Computed values

Compound, Symmetry, System, Method, Remark, Result
rhombohedral GaZnAu4Sc2, R-3m, "(10-10) face, 4.0 Å thick film", r²SCAN+SOC, -, work function 4.03 eV
tetragonal Zr5Mg4, I4/mmm, "(100) face, 9.4 Å thick film", HSE12s, -, work function 3.33 eV
tetragonal SnPt2Y2, P4/mbm, "(100) face, 11.4 Å thick film", N12, -, work function 2.90 eV
monoclinic Ga7P4Sb3, Cm, "silicon substituting for antimony (site 1 of 3), substitution level 1/9", HSE06, -, computed gap between filled and empty levels 0.000 eV
monoclinic V3Ti2C4, C2/m, -, PBEsol, -, density of states within about 0.2 eV of the Fermi level 0.420 states/eV per atom; shear modulus (Hill average) 161.8 GPa; Young's modulus (Hill average) 396.6 GPa; Poisson's ratio (Hill average) 0.226; longitudinal speed of sound in a polycrystal 9.155 km/s; transverse speed of sound in a polycrystal 5.448 km/s
tetragonal ordered Hf0.75Zr0.25C, P4/mmm, "scandium substituting for hafnium (site 1 of 2), substitution level 1/12", PBEsol, -, density of states within about 0.4 eV of the Fermi level 0.168 states/eV per atom
monoclinic Zn3NiPt, C2/c, "(001) face, 8.6 Å thick film", HSE12, -, density of states within about 0.2 eV of the Fermi level 0.263 states/eV per atom
rhombohedral Sc2SbTe, R-3m, "(11-20) face, 6.2 Å thick film", r2SCAN, -, surface energy 0.95 J/m2
rhombohedral PdPtLa2, R-3m, "(11-20) face, 6.3 Å thick film", PBEsol, -, work function 3.15 eV
tetragonal NbRhO4, I4_1md, "(110) face, 11.9 Å thick film", HSE06, -, computed smallest direct gap 2.363 eV
orthorhombic ordered Cd0.8Hg0.2Se0.2Te0.8, Imm2, -, optB88-vdW, doubtful: it includes the strain energy of another functional's geometry, formation energy -0.37 eV/atom
monoclinic MoTiZr2Se8, C2/m, "sheet, N = 2 layers", r²SCAN+rVV10, -, work function 5.43 eV